{"formula": "wurtzite ZnO", "case": "Zn self-interstitial neighboring a N-on-O substitution (Zn_i–N_O), charge +2, spin 1/2, about C1 symmetry, nucleus: Zn with 3 O at 1.88 to 2.04 Å, 1 N at 2.04 Å and 1 Zn at 2.51 Å, 2.04 Å from the atom with the most spin", "xc": "PBEsol on HSE06 geometries", "quadrupole coupling eQVzz/h of ⁶⁷Zn [MHz]": -25.3, "net spin on the atom (in its Voronoi cell) [electrons]": 0.015}